Computed values

| crystal | symmetry | system | functional | remark | result |
|---|---|---|---|---|---|
| pristine molybdenum (110) substrate | - | C atom (bonded to 3 C and Ru; C-C 1.43 to 1.50 Å, C-Ru 2.16 Å) of intact adsorbed (2,4-dimethylpentadienyl)(ethylcyclopentadienyl)ruthenium, coverage 0.89 per nm² | PBEsol ΔSCF on r2SCAN+rVV10 geometries | not checked against measurements; partly dissociated, with a bond stretched by over 18% | core-level C 1s binding-energy shift (relative to C bonded to 3 C and Ru in gaseous Ru(EtCp)(dmpd), 1.42, 1.43, 1.50 and 2.23 Å from its heavy neighbours, after adding the adsorbate-free surface's work function) -0.90 eV |
| a-InGaZnO4 (low density, 4.75 g/cc) | - | O atom (of a hydroxyl; neighbours In at 2.18 Å (which has 5 O), In at 2.26 Å (5 O), In at 2.28 Å (5 O); H at 0.999 Å; 1.0 Å from the defect) at interstitial H (charge +1; as a hydroxyl; nearest metals In at 2.5 Å, In at 2.5 Å, Zn at 2.6 Å, In at 2.7 Å and In at 2.7 Å) | HSE06 on r2SCAN geometries | such values missed their lab check; a learned potential made the glass | NQCC C_Q for ¹⁷O -4.29 MHz; η (EFG) 0.49 |
| Si(100)-(2×1), with one Cl on each dimer atom | - | etch step Cl2(g) → Cl (held as an anion, near the surface but with no covalent bond to it) + Cl (on the site's own Si and its neighbour Ge), with the surface's Si-Ge (the named bond) parted (the first reaction of Cl2 near the Si-Ge dimer bond of (*Ge)2(*GeCl)SiCl; Ge in place of three of the site's Si neighbours), 1.18 nm² cell | rev-vdW-DF2//r2SCAN+rVV10 | r2SCAN+rVV10 missed its lab check on barriers; another bond may react more easily | energy barrier from the adsorbed state 0.51 eV; ETS relative to the separated reactants 0.32 eV; reverse barrier 0.46 eV; overall energy barrier (largest energy rise from any state to any later state) 0.51 eV |
| α-cristobalite SiO2 (101) with silanol number αOH = 4.9 nm⁻² (single silanols) | - | C atom (in a molecule with no bond to the surface; bonded to 3 H and C) of intact adsorbed SiMe3(OEt), coverage 0.61 per nm² | PBEsol ΔSCF on r2SCAN+rVV10 geometries | not checked against measurements | core-level C 1s binding-energy shift (relative to C bonded to 3 H and C in gaseous SiMe3(OEt)) -0.06 eV |
| chlorinated monoclinic HfO2(-111), with 9.2 Cl per nm² | - | reaction HfI3* + Cl* + HI(g) → HfI4* + HCl(g) at a top Hf atom (originally bonded to 4 O and 3 Cl), 1.31 nm² cell | rev-vdW-DF2//r2SCAN+rVV10 | not checked against measurements; includes the strain of a crowded layer; may include a rearrangement of the surface | energy change on ligand uptake 0.13 eV |
| β-Si3N4(0001) with 6.0 NH2 and 6.0 NH per nm² | - | C atom (in a molecule with no bond to the surface; bonded to 3 H and C) of intact adsorbed acetic acid, coverage 0.67 per nm² | r2SCAN on r2SCAN+rVV10 geometries | - | net Bader charge of the carbon atom in the ground state 0.01 e; Bader charge of C with the core hole (hole charge included) -1.10 e; increase in the adsorbate's Bader electron population with the core hole (an overestimate of the charge transfer) 0.07 |
| near-interface V_O, amorphous HfO2 on 1L WS2 | - | 1.1 Å into the amorphous HfO2 from interface 1, at a site bonded to 2 Hf | TASK | one site in one model; shallow levels aren't counted; the defect moves or rebonds away from this site; a lower structure may be missing | energetically favoured defect charge q throughout the energy gap of single-layer WS2 2 e |
| PdHg | P213 | r2SCAN structure | PBEsol + Boltzmann transport with a constant mean free path | not checked against measurements | orbital MR (B ⊥ I, Bλ = 100 T nm, three-axis average) 2.6 %; orbital MR (B ⊥ I, Bλ = 1000 T nm, three-axis average) 64 %; longitudinal orbital magnetoresistance Δρ/ρ at Bℓ = 100 T nm, averaged over three axes 1.8 %; longitudinal orbital magnetoresistance Δρ/ρ at Bℓ = 1000 T nm, averaged over three axes 40 % |